First-principles data

When C11H11ClN2O4 in P21 is calculated with r2SCAN+rVV10, the m_h* along b is 1.5 m₀.
When trigonal NaTlHfF6 in P-31c, no. 163 is calculated with r²SCAN, the m_h (∥ ab) is 2.5 m₀ and the effective mass of holes in the c direction is 1.1 m₀.